Simulation summary

crystal; symmetry; case; functional; largest long-lived d-shell local moment in the paramagnetic state [Bohr magnetons]; largest instantaneous d-shell magnetic moment [Bohr magnetons]
AgAuMn(100) surface; No. 107; 6.6 Å thick; PBEsol+DMFT; 3.971; 4.022